Calculated properties

An O atom (bonded to 4 Zn; 2.98 Å from the defect) at an O vacancy holding one H (charge +1; as H on metal; the missing O was bonded to 4 Zn; nearest metals Zn at 1.8 Å, Zn at 1.9 Å, Zn at 2.6 Å, Zn at 2.7 Å and Zn at 3.1 Å) in amorphous oxide of Ga and Zn in the atomic ratio 1:5 was studied in HSE06 on r²SCAN geometries (remark: such values missed their lab check; a learned potential made the glass), where its quadrupole coupling C_Q of ¹⁷O equals -1.76 MHz.

The complex formed by a S substitutional and a Sn substitutional in germanium (at the measured lattice, charge +2, atom: S with 3 Ge at 2.49 to 2.50 Å and 1 Sn at 2.65 Å, part of the defect) was studied in r2SCAN, where its Bader charge of S (ground state) equals -0.80 e.

Within PBEsol + non-self-consistent spin-orbit coupling on rescaled r²SCAN geometries, a free-standing (100) nanofilm (thickness 0.67 nm) of niobium phosphide (space group I4$_{1}$md, tetragonal) (slab of 4 atomic layers, ordered Cl adlayer (2.6 atoms/nm²) on the top surface, 300 K, transport along [010]) (remark: not checked against measurements) is found to have a ballistic conductance per width (Fermi level shifted by -0.2 eV) of 3.72 G₀/nm, a ballistic conductance per width (Fermi level shifted by -0.1 eV) of 3.40 G₀/nm, a ballistic conductance per width (Fermi level shifted by +0.1 eV) of 3.71 G₀/nm and a ballistic conductance per width (Fermi level shifted by +0.2 eV) of 2.75 G₀/nm.

Within rev-vdW-DF2, the transition-state structure for F diffusing into NiSi(111) (Ni/Si termination) (axes b < a < c, the most weakly bound atom of an adsorbed layer of 10.4 F atoms/nm² (8 per cell), with the others left on the surface, between its most stable site on the surface and that up to 2.15 Å deep) (remark: the saddle leads to a state with another adatom moved) is found to have a height of F above the clean surface's top atoms of -1.67 Å, a distance from F to the nearest Si of 1.80 Å, a distance from F to the nearest Ni of 2.01 Å, a distance from F to the nearest other F of the layer of 3.73 Å and a Bader charge of F of -0.88 e.

Within r²SCAN + T-matrix and Boltzmann transport, a W-for-Ge substitution in rutile germanium dioxide (q = +2, defect density 1×10²⁰ cm⁻³, without phonon-carrier scattering, orientational average) (remark: this method missed its lab check on dopants that give free carriers) is found to have a lattice thermal conductivity at 300 K (with only the defect's mass change) of 41.2 W/(m K).

Within PBEsol, an ordered alloy with Mo on 1 of 16 Cu sites in Cu (space group Fm-3m) (neutral Cu15Mo cell of symmetry Im-3m, in tension along [110], other stresses relaxed) is found to have a true tensile stress (at 7.5% tensile strain) of 4.85 GPa, a true tensile stress (at 7.8% tensile strain) of 4.74 GPa, a true tensile stress (at 8.1% tensile strain) of 4.67 GPa, a true tensile stress (at 8.8% tensile strain) of 4.42 GPa and a true tensile stress (at 10% tensile strain) of 3.55 GPa.

The reaction Zn-O + HF → Zn-F + H-O of one molecule with one Zn-O bond in Zn$_{2}$SiO$_{4}$ (amorphous) (one 2.03 Å Zn–O bond selected for low product energy, attacked Zn with 4 O neighbours, leaving O with 1 Si and 2 Zn neighbours at 91° and 139° to the bond) was studied in r²SCAN on r²SCAN+rVV10 geometries (remark: the same calculation in r2SCAN+rVV10 missed its lab check on reaction energies; a learned potential made the glass; other bonds change too; the search is unsure in glasses with a metal; the molecule splits at another bond first; the attacked bond doesn't fully break), where its reaction energy (from the free gas and the empty glass, negative if favourable) equals -1.58 eV.

An O atom (bonded to 2 Ga and 2 Zn; 3.77 Å from the defect) at interstitial H (charge +1; as a hydroxyl; nearest metals Ga at 2.3 Å, Ga at 2.6 Å, Ga at 2.7 Å, Ga at 3.1 Å and Ga at 3.3 Å) in amorphous oxide of Ga and Zn in the atomic ratio 2:1 was studied in LAK on r²SCAN geometries (remark: such values missed their lab check; a learned potential made the glass; includes a lasting rearrangement of the glass), where its quadrupole coupling C_Q of ¹⁷O equals 3.46 MHz.

Within LAK on r²SCAN geometries, AlP:C (F-43m, [C] = 1.5×10²¹ cm⁻³, 6.25% of the P sublattice) (periodic dopants in the neutral charge state, lattice vectors of the r2SCAN-relaxed undoped host, spin-orbit effects omitted) (remark: not checked against measurements) is found to have a dopant scattering potential for holes (rms matrix element times cell volume, between states 0.81 Å⁻¹ apart and 0.16 eV from the band edge) of 22 eV Å³.

Within HSE06 (partly with r²SCAN force constants) + T-matrix and Boltzmann transport, interstitial Cl in zinc-blende boron phosphide (space group F$\bar{4}$3m, cubic) (defect charge +1, conc. 1E20 cm-3, temp. 300 K, relaxation-time approx., w/o free-carrier scattering) (remark: the same calculation in r2SCAN missed its lab check on dopants that give free carriers; from a small supercell, whose images affect the defect strongly) is found to have a phonon frequency (below which 50% of the heat is carried) of 4.0 THz and a phonon mean free path (below which 50% of the heat is carried) of 560 nm.

Within LAK on r²SCAN geometries, an In atom (bonded to 5 O; to 4 O without the defect; 2.67 Å from the defect) at interstitial H (charge -1; as a hydroxyl; nearest metals Ga at 2.5 Å, In at 2.7 Å, In at 2.8 Å, In at 3.2 Å and Ga at 3.2 Å) in amorphous In-Ga-Zn oxide (In:Ga:Zn = 1:4:1) (remark: such values missed their lab check, which had only other elements; a learned potential made the glass; metals trap two of the electrons, and in HSE06 such forms are almost never as stable as charge +1; the sign means little, as η is near 1) is found to have a quadrupole coupling C_Q of ¹¹⁵In of -145 MHz.

A Pt-for-Hf substitution in hafnium silicate (space group I4$_{1}$/amd, tetragonal) was studied in HSE06 (remark: spin-orbit coupling matters here, and is left out; less sure for a partly filled d or f shell; the host's gap may be too narrow), where its transition level above valence band (-2/-4) equals 5.69 eV and its transition level below conduction band (-2/-4) equals 1.56 eV.

Within LAK on r²SCAN geometries, an In atom (bonded to 6 O at 2.07 to 2.34 Å) in amorphous In-Zn oxide (In:Zn = 2:1) (defect-free, quenched sample 6) (remark: such values missed their lab check, which had only other elements; a learned potential made the glass) is found to have a quadrupole coupling C_Q of ¹¹⁵In of -241 MHz.

Within r²SCAN+rVV10, monoclinic (P21/c) Hf0.5Zr0.5O2 with Ta on 12.5% of the cation sites and N on 6.25% of the anion sites (stress-free, one quasi-random Hf14Zr14Ta4O60N4 cell) is found to have a mean Bader charge of Ta of 2.93 e, a mean Bader charge of Hf of 2.71 e, a mean Bader charge of Zr of 2.67 e, a mean Bader charge of O of -1.34 e and a mean Bader charge of N of -1.65 e.

An O atom (bonded to 1 In and 2 Ga at 1.84 to 2.14 Å) in amorphous oxide of In and Ga in the atomic ratio 1:2 (defect-free, melt-quenched sample 3) was studied in r²SCAN with semicore states (remark: such values missed their lab check; a learned potential made the glass), where its quadrupole coupling C_Q of ¹⁷O equals 5.67 MHz.

Interstitial Ar in zinc-blende ZnSe (space group F-43m) was studied in r2SCAN, where its distance from the Ar atom to its nearest neighbour, Zn (charge +2) equals 2.57 Å.

Within RPBE on r²SCAN geometries, Zn diffusing by the vacancy mechanism in AlTa$_{2}$C (space group P6$_{3}$/mmc, hexagonal) (replacing aluminum, with an aluminum-site vacancy as its partner) (remark: the same calculation in r2SCAN missed its lab check; diffusion in real samples may be far faster) is found to have an activation energy of diffusion with equilibrium vacancies (against bulk Al) of 3.40 eV.

Within r²SCAN+rVV10, WF$_{6}$ on unpassivated RuO$_{2}$(110) (0.85 intact molecules per nm²) (remark: this method missed its lab check; partly dissociated, with a bond stretched by over 18%; the slab's magnetism is unchecked; the slab's magnetism is probably much exaggerated) is found to have an adsorption energy (negative if bound) of -1.50 eV.

A surface Zr atom (bonded to 6 O and H; 1.4 Å below the adsorbate-free surface's top heavy atom) beside intact adsorbed SiH2(NHtBu)2 on clean monoclinic ZrO$_{2}$($\bar{1}$11) slab (areal coverage of 0.75 per square nanometer) was studied in r²SCAN ΔSCF on r²SCAN+rVV10 geometries (remark: its lab check passed, but had no case like this; its calibration, in a metal, may not carry over; less sure for a transition metal in a compound), where its core-level Zr 3d5/2 binding energy (from the vacuum level of the adsorbate-free surface, calibrated to one measured line) equals 186.73 eV.

Within r²SCAN on HSE06 geometries, the complex formed by a Ti-for-Mg substitution and interstitial H in magnesium oxide (charge -1, spin 1, about C3v symmetry, nucleus: H with 1 Ti at 1.69 Å and 3 Mg at 1.79 Å, part of the defect, 1.69 Å from the atom with the most spin) is found to have an isotropic ¹H hyperfine coupling a of -27.5 MHz, an axial ¹H hyperfine coupling b (A∥ = a + 2b) of 11.1 MHz and a net spin on the atom (in its Voronoi cell) of 0.054 electrons.

the cleavage by aqueous HF of the W–N bond in a WO$_{2}$(OH)-NHWO$_{2}$OH cluster modeling the oxidized surface of tungsten nitride (3 additional explicit water molecules, 1 M etchant, pathway in which the metal first binds the incoming group) was studied in r²SCAN-D4/SMD//B3LYP-D4 (remark: this method missed its lab check; includes the metal's uptake of water; the metal may hold too few waters; forms with a further bridge, which can be much lower, were left out), where its Gibbs energy of the reactant complex relative to the separated reactants (25 °C) equals -36.5 kJ/mol, its Gibbs energy of the first transition state relative to the separated reactants (W-F forms, 25 °C) equals -26.5 kJ/mol, its Gibbs energy of the intermediate relative to the separated reactants (with the bond whole and a new group other than water on the metal, 25 °C) equals -33.8 kJ/mol and its Gibbs energy of the product complex relative to the separated reactants (25 °C) equals -124.2 kJ/mol.

the gas-phase protolysis Ru(C2H5)Cp(CO)2 + H2O2 → Ru(OOH)Cp(CO)2 + C2H6 was studied in transition-state theory with Eckart tunneling on ωB97M-V//ωB97X-D3(BJ) (remark: this method missed its lab check on rates), where its log10 of the reaction probability per collision (100 °C, high-pressure limit) equals -26.6, its log10 of the reaction probability per collision (200 °C, high-pressure limit) equals -22.2, its log10 of the reaction probability per collision (300 °C, high-pressure limit) equals -19.2 and its log10 of the reaction probability per collision (400 °C, high-pressure limit) equals -17.0.

the gas-phase dissociative ionization e⁻ + HfF2(NMe2)2 → HfF2(NMe2) + NMe2⁺ (rearranged) + 2 e⁻ was studied in ωB97M-V//ωB97X-D3(BJ) (remark: not checked against measurements), where its thermochemical threshold energy at 0 K equals 9.80 eV.

Within DD-PBE0 on HSE06 geometries, the complex formed by a Cd-for-Ga substitution and a Cd-for-Ga substitution in gallium nitride (charge +1, spin 3/2, about C1 symmetry, nucleus: Cd with 4 N at 2.11 to 2.19 Å, part of the defect, 2.14 Å from the atom with the most spin) is found to have a net spin on the atom (in its Voronoi cell) of 0.067 electrons.

C interstitial near the 4H-SiC(11$\bar{2}$0)/nitrided SiO$_{2}$ interface (2.3 Å into the 4H-SiC from interface 2, bonded to 1 C + 1 N + 1 Si at charge +2, bonded to 4 Si at charge -1, Fermi level at the VBM of 4H-SiC, against graphite) was studied in HISS (remark: one site in one model; its depth differs with its charge; not checked against measurements), where its formation energy (charge +2) equals 3.16 eV.

Within HSE06 at r²SCAN's lattice, interstitial H in CaF2 (space group Fm-3m) (charge +1, D2h symmetry, local vibrational mode: the 3rd highest of 3, a bend or wag of H across its bonds to F and F) is found to have a harmonic wavenumber of 1067 cm-1.

Within r2SCAN, As on O's site in alpha-Al2O3 (space group R-3c) (net spin 1 μB at charge +2 and 0 μB at charge +1) (remark: one charge is never the lowest (negative U); such values missed their lab check) is found to have a relaxation energy (charge +2, from the geometry of charge +1) of 1.29 eV, a Huang Rhys factor (charge +2, from the geometry of charge +1) of 26, an effective phonon energy (charge +2, along the +2/+1 configuration coordinate) of 39 meV, a relaxation energy (charge +1, from the geometry of charge +2) of 1.42 eV, a Huang Rhys factor (charge +1, from the geometry of charge +2) of 30 and an effective phonon energy (charge +1, along the +2/+1 configuration coordinate) of 39 meV.

Within PBEsol, random substitution of silicon by copper in nickel disilicide (space group Fm$\bar{3}$m, cubic) (2.9 defects per 100 lattice sites, i.e. 4% of the Si sublattice) is found to have a density of 5.05 g/cm³ and a volume change from the perfect crystal with as many sites (uncertain by 0.5 points or more) of -1.1 %.

Within r²SCAN+rVV10 on rev-vdW-DF2 geometries, an ordered monolayer of the thiol C11H24OS (R-SH → RS* + ½ H2, R = 11-hydroxyundecyl) on clean (110) facet of RuAl (remark: this kind of calculation missed its lab check; r2SCAN+rVV10's magnetism here may be an artefact) is found to have a packing density with the lowest energy per molecule (out of 3.19, 3.99 and 5.32) of 3.99 molecules/nm².

Within HSE06, a vanadium-for-Ce substitution in fluorite ceria (chemical potentials referenced to the elemental phases) (remark: a hybrid suits this metal reservoir poorly; not checked against measurements) is found to have a formation energy with Fermi level in mid gap of 4.05 eV, a most stable charge with Fermi level in mid gap of 1 e, a formation energy with Fermi level at valence band top (charge +2) of 1.63 eV, a formation energy with Fermi level at valence band top (charge +1) of 2.24 eV and a formation energy with Fermi level at valence band top (charge -1) of 8.16 eV.

the gas-phase reaction B(CH$_{3}$)$_{3}$ + HI → BI(CH$_{3}$)$_{2}$ + CH$_{4}$ was studied in CCSD(T)//ωB97X-D3(BJ), where its reaction enthalpy at 298 K equals -75.1 kJ/mol.

Within HSE06-D3(BJ)//r²SCAN+rVV10, the ligand transfer F* + HBr → Br* + HF, which hands Br to a top Mg atom (originally bonded to 5 F) on MgF$_{2}$(110) facet (1.58 nm² surface cell) (remark: not checked against measurements; the ligand ends on another atom) is found to have a reaction energy (from the separated reactants to the separated products) of 0.21 eV.